r²SCAN run on TiPdPtCu (F4̄3m, No. 216) finished: electronic density of states N(EF) with SO coupling = 0.56 per eV per atom
r²SCAN run on Ni₆RhIr (P6̄m2, No. 187) finished: normalized volume derivative of the magnetic moment, (V/M)(dM/dV) = 0.68, modulus of hydrostatic compression = 236 GPa
r²SCAN run on Rb₂Pu₃O₈(SeO₃)₂ (P1̄, No. 2) finished: Pu spin moment magnitude (with SOC) = 1.54 Bohr magnetons, total spin magnetic moment with spin-orbit coupling = 5.61 μB per formula unit
r²SCAN run on Cd2SiAs4 (Pnma) finished: ∂Eg/∂p = 23.7 meV/GPa, theoretical volumetric deformation potential of the energy gap = -1.21 eV, theoretical aV (lowest direct gap) = -4.73 eV, modulus of hydrostatic compression = 51.3 GPa
r²SCAN run on Sc2MnGa3 (Fmmm) finished: ΔEf = -0.56 eV atom⁻¹
r²SCAN run on Zr₃Cu₂Al (P4/mmm, No. 123) finished: ρλ figure of merit along the worst transport axis = 24.4 ×10⁻¹⁶ Ω m²
r²SCAN run on Sr₂NiScPO₃ (P4/nmm, No. 129) finished: mean Bader charge on strontium atoms = 1.55 e, mean Bader charge on nickel atoms = 0.10 e, mean Bader charge on scandium atoms = 1.99 e, mean Bader charge on phosphorus atoms = -0.84 e, mean Bader charge on oxygen atoms = -1.45 e
r²SCAN run on Sr₃Cu₂Cd₂As₄ (P3̄m1, No. 164) finished: E_hull = 13 meV atom⁻¹, cohesive energy (E_coh) = 3.30 eV atom⁻¹, calculated density = 5.79 g/cm3
r²SCAN run on MnCo₂Zn₂ (R3̄m, No. 166) finished: interband part of Im ε(ω) at a photon energy of 0.5 eV = 26, interband part of Im ε(ω) at a photon energy of 0.75 eV = 14, interband part of Im ε(ω) at a photon energy of 1 eV = 14, interband part of Im ε(ω) at a photon energy of 1.25 eV = 14, interband part of Im ε(ω) at a photon energy of 1.5 eV = 16, interband part of Im ε(ω) at a photon energy of 2 eV = 16
r²SCAN shifted to the HSE06 gap run on Li₃BN₂ (P4₂/mnm, No. 136) finished: photon energy hν at the 1 per micron onset of direct absorption = 5.24 eV, theoretical absorption onset energy minus bandgap = 0.57 eV, photon energy hν at the 10 per micron onset of direct absorption = 5.58 eV, coefficient of direct absorption for 589 nm light = 0.00 per μm, ideal solar cell efficiency for a 0.5 μm thick absorber with direct absorption only = 0.0 %
r²SCAN+rVV10 shifted to the HSE06 gap run on C18H20CdN6O8 (P-1) finished: photon energy hν at the 1 per micron onset of direct absorption = 4.07 eV, theoretical absorption onset energy minus bandgap = 0.04 eV, photon energy hν at the 10 per micron onset of direct absorption = 4.07 eV, coefficient of direct absorption for 589 nm light = 0.00 per μm, ideal solar cell efficiency for a 0.5 μm thick absorber with direct absorption only = 0.0 %
r²SCAN run on Cu₂TiS₃ (Cc, No. 9) finished: mean atomic volume = 18.6 Å³ per atom
r²SCAN shifted to the HSE06 gap run on CsTlSbF₅ (Cmcm, No. 63) finished: long-wavelength refractive index = 1.68, optical dielectric constant = 2.82, refractive index at 589 nm = 1.71, static electronic birefringence = 0.043, refractive-index anisotropy at 589 nm = 0.044, Vd = 36
r²SCAN run on α-HC(NH₂)₂SnI₃ (Amm2, No. 38) finished: size of the N NMR quadrupolar coupling CQ = 3.25 MHz, maximum nitrogen nuclear quadrupole resonance (NQR) frequency = 2.62 MHz
r²SCAN+SOC run on BaAg₂SiTeSe₃ (P1, No. 1) finished: valence-band spin splitting Δv = 0.00 meV, linear-in-k valence-band spin-splitting parameter = 0.10 eV Å, conduction band spin-splitting energy = 0.00 meV, conduction band spin splitting parameter αc = 0.09 eV Å
r²SCAN run on Y3NbFe8 (R3m) finished: bulk modulus B0 = 113 GPa